Calculated properties

## ZrCuAl₂ in No. 123
AM05 results
V/N: 16 Å^3/atom